Computed values

| formula | space group | case | method | result |
|---|---|---|---|---|
| Ag7Cu | P4/mmm | - | r2SCAN | lattice parameter along the a axis 2.913 Å; c-axis lattice parameter 15.63 Å; mass density 10.25 g/cm3; mean nearest-neighbour distance 2.812 Å; minimum first-shell coordination distance d$_{min}$ of Cu 2.675 Å; longest Cu bond length in the first coordination shell 2.913 Å |
| ordered Hg$_{0.2}$Zn$_{0.8}$Se$_{0.2}$Te$_{0.8}$ | Cm, monoclinic | pressure: 3 GPa | r2SCAN | electron effective mass 0.10 m_0 |
| GdCuAl4Ge2 | R-3m | - | PBEsol | elastic constant C$_{13}$ 44.53 GPa; elastic constant C$_{33}$ 154.9 GPa; elastic constant C$_{44}$ 58.75 GPa; highest spin moment of any atom 6.959 Bohr magnetons; ν$_{VRH}$ 0.232; longitudinal sound velocity v$_l$ (polycrystalline) 5.531 km s⁻¹ |
| TiCd$_3$ | Pmmn, orthorhombic | - | r2SCAN | volume per atom 20 A^3/atom |
| ordered Hg$_{0.25}$Zn$_{0.75}$Se$_{0.75}$Te$_{0.25}$ | P3m1, trigonal | - | HISS | computed smallest valence-to-conduction band gap at the same k-point 0.522 eV |
| ordered PbZr$_{0.5}$Ti$_{0.5}$N$_2$ | P4mm, tetragonal | - | r2SCAN+rVV10 | volume per atom 15 A^3/atom |
| AuCo4NiSn2 | Amm2 | - | SevenNet-0 (machine-learned potential) | Voigt–Reuss–Hill shear modulus 28.74 GPa; VRH-averaged elastic modulus E 79.88 GPa; ν$_{VRH}$ 0.389; longitudinal sound velocity v$_l$ (polycrystalline) 3.868 km s⁻¹; shear sound speed (polycrystalline) 1.646 km s⁻¹; Debye temperature from elastic wave velocities 228.4 K |
| Ta$_3$PtS$_4$Te$_4$ | R3m, rhombohedral | - | r2SCAN | volume per atom 24 A^3/atom |
| MgLu$_2$B$_6$ | P6$_3$/mmc, hexagonal | - | MACE-MPA-0 (machine-learned potential) | formation enthalpy -0.5 eV/atom |
| GaSnBi$_2$ | Fm$\bar{3}$m, cubic | - | HSE12s+SOC | lowest zone-center optical phonon frequency (negative if imaginary) 46.72 cm⁻¹ |
| SrAg$_2$SiTe$_4$ | I222, orthorhombic | - | r2SCAN | formation enthalpy -0.6 eV/atom |
| Sc$_2$Cr$_2$CSi$_2$ | C2/m, monoclinic | pressure: 16 GPa | r2SCAN | volume per atom 13 A^3/atom |